First-principles data

Au2Am(SO4)4 (space group C2/m, no. 12); r2SCAN; enthalpy of formation: -1.38 eV/atom
cubic vacancy-ordered double perovskite Rb2TeI6; r²SCAN+rVV10; occupied I 5p band center relative to the valence band maximum: -1.33 eV
NaCaPO4 (space group Cmcm, no. 63); r2SCAN; enthalpy of formation: -2.86 eV/atom; vs measured: NaCaPO4 (phase not stated): formation enthalpy = -2004.1 kJ/mol (298 K)
MgMoSn4 (space group I4/mcm, no. 140); r2SCAN; C11: 159 GPa; C12: 32.9 GPa; C13: 35.2 GPa; C33: 134 GPa; C44: 22.1 GPa; C66: 57.0 GPa
C14H12O5 (space group P-1); r²SCAN+rVV10; energy separation between the two highest valence bands: 0.33 eV
ordered Rb0.5Na0.5TlCl2 (space group P2/m, no. 10); r²SCAN + SOC; valence-band spin splitting: 0.00 meV; linear spin-splitting coefficient for holes: 0.00 eV Å; spin-orbit-induced spin splitting in the conduction band: 0.00 meV; spin-splitting coefficient αCB: 0.00 eV Å
Zr4Ag3Au (space group P4mm, no. 99); r2SCAN; real dielectric function ε1(633 nm): 6.9; imaginary permittivity ε″ at 633 nm: 26
Mg2FeWO6 (space group P21/c, no. 14); r²SCAN+U; volume: 10.5 Å³ per atom
Y3MgNi2 (space group P4/mmm, no. 123); r2SCAN; product of resistivity and electron mean free path along the least favourable axis: 13.7 ×10⁻¹⁶ Ω m²
Nb4GeC3 (space group P63/mmc, no. 194); r2SCAN; unscreened Drude plasma energy: 4.18 eV; minimum unscreened plasma energy over polarizations: 3.75 eV; lowest plasmon excitation energy: 22.53 eV; LSPR quality factor −ε′/ε″ (λ = 633 nm): 0.09; solar-weighted absorptance of an optically thick sample: 39 %; visible light transmittance of a 10 nm film: 18 %
K2H4TeO6 (space group C2/c, no. 15); r²SCAN+rVV10 shifted to the HSE06 gap; direct absorption onset at α = 1 μm⁻¹: 5.24 eV; computed E_onset − Eg: 0.37 eV; direct absorption onset at α = 10 μm⁻¹: 6.23 eV; direct optical absorption coefficient α at λ = 589 nm: 0.00 per μm; ideal solar conversion efficiency of a 0.5 micron thick PV cell without phonon-assisted absorption: 0.0 %
AcMg3Sb3 (space group R-3, no. 148); r²SCAN+rVV10; antimony electric field gradient (Vzz): -4.01 ×10²¹ V/m²; η of the EFG at Sb: 0.97; absolute value of the nuclear quadrupole coupling constant of antimony: 52.6 MHz; highest NQR transition frequency for Sb: 14.0 MHz
Mn2CoIn (space group Imm2, no. 44); r²SCAN + SOC; μ_orb of Co (spins ∥ b): 0.061 Bohr magnetons; orbital contribution to the Co magnetic moment with spins oriented along the a axis: 0.065 Bohr magnetons
VBe12 (space group I4/mmm, no. 139); r2SCAN; real dielectric function ε1(633 nm): 1.5; imaginary permittivity ε″ at 633 nm: 16
LiBa2AgO4 (space group P4/mmm, no. 123); r2SCAN; conduction-band density-of-states effective mass: 1.8 m_e; Nc at 300 K: 6e+19 per cm³; CB1–CB2 separation: 3.55 eV; effective hole mass: 1.9 m_e; DOS effective mass m*_DOS (holes): 1.8 m_e; effective valence band density of states (300 K): 6.2e+19 per cm³
Ti3SnB (space group P63/mmc, no. 194); r2SCAN; titanium electric field gradient (Vzz): 6.91 ×10²¹ V/m²; η of the EFG at Ti: 0.57; absolute value of the nuclear quadrupole coupling constant of titanium: 41.3 MHz; highest NQR transition frequency for Ti: 8.55 MHz; tin electric field gradient (Vzz): -2.88 ×10²¹ V/m²; η of the EFG at Sn: 0.00
Ag3RuI2Cl6 (space group C2/m, no. 12); r²SCAN+rVV10; density of states at the Fermi level with spin-orbit coupling: 0.46 per eV per atom
Mn2O(PO4) (space group C2/c, no. 15); r²SCAN+U; C11: 184 GPa; C12: 127 GPa; C13: 89.1 GPa; C22: 269 GPa; C23: 101 GPa; C33: 195 GPa
LaPd2Al3 (space group P6/mmm, no. 191); r2SCAN; colour parameter L*: 77; redness (a*): -1; yellowness (b*): 7; chroma in the CIE L*a*b* colour space: 7
Pb2EuAl3O8 (space group Pn-3m, no. 224); r2SCAN; conduction-band density-of-states effective mass: 11 m_e; Nc at 300 K: 8.8e+20 per cm³; energy separation to the next conduction band of the same spin: 0.00 eV; ΔE from CBM to opposite-spin CBM: 2.53 eV; effective hole mass: 24 m_e; DOS effective mass m*_DOS (holes): 11 m_e
Tb2Cu2In (space group P4/mbm, no. 127); r2SCAN (remark: metallic, and in good metals electrons carry most of the heat); bulk-to-shear modulus ratio: 2.45; longitudinal acoustic velocity: 3.69 km/s; shear-wave speed cs: 1.90 km/s; Debye sound velocity vD: 2.13 km/s; Debye temp.: 229 K; glass limit of κ_lat: 0.55 W/m-K
Ba4PSe2Cl (space group P2/m, no. 10); r²SCAN+rVV10 shifted to the HSE06 gap; n(589 nm) at 54° from c: 2.40; index of refraction for b-polarized light (589 nm): 2.42; refractive index at 589 nm in a direction 35° from the a axis: 2.64
Hf4SiC2P (space group P-6m2); r2SCAN; reflectance at 450 nm: 47 %; reflectance at 550 nm: 52 %; reflectance at 633 nm: 58 %; reflectance at 650 nm: 59 %
K3Na3NiF8 (space group R-3m, no. 166); r²SCAN+U; electron mass m* in the basal (ab) plane: 5.3 m_e; me* along c: 5.7 m_e
La2Ni4InSb3 (space group P-4m2, no. 115); r2SCAN; real dielectric function ε1(633 nm): 2.2; imaginary permittivity ε″ at 633 nm: 16
KNiH9C2O10 (space group P-1); r²SCAN+U; m(Ni): 1.73 Bohr magnetons
La12Co5Sb (space group Immm, no. 71); r2SCAN; enthalpy of formation: -0.16 eV/atom
NiRe2O8 (space group C2/m); r²SCAN+U+rVV10; volume: 14.2 Å³ per atom
Sr4AuZn3 (space group Pmm2, no. 25); r2SCAN; bulk modulus: 29 GPa
CaFeRuAs2 (space group I-4m2, no. 119); r2SCAN; computed electronic band gap: 0.00 eV
Y3NiAl3Sn2 (space group P-62m, no. 189); r2SCAN; average partial charge on yttrium by Bader partitioning: 1.56 e; average partial charge on nickel by Bader partitioning: -1.94 e; average partial charge on aluminum by Bader partitioning: 0.38 e; average partial charge on tin by Bader partitioning: -1.93 e
Ca2Pt4ZnGa3 (space group P-4m2, no. 115); r2SCAN; absolute value of the nuclear quadrupole coupling constant of zinc: 0.193 MHz; highest NQR transition frequency for Zn: 0.058 MHz